Crystal, Symmetry, Functional, net magnetization [μB per atom]
WMoB, Fmmm, PBEsol, 0.0
ordered CuTe₀.₂₅S₀.₇₅, Pmn2₁, r2SCAN, 0.0
kyanite (Al₂SiO₅), -, r2SCAN, 0.0
YZr₄N₄, I4/m, r2SCAN, 0.0